We ran r2SCAN meta-GGA on Bi at the Σ11 (332)[1$\bar{1}$0] STGB in bcc Mo (substituting for Mo 1.9 Å from the boundary plane, one solute atom per 0.93 nm²) (remark: this method missed its lab check) and found that its E$_{seg}$ relative to a substitutional site in bulk Mo (negative if bound) is -0.55 eV.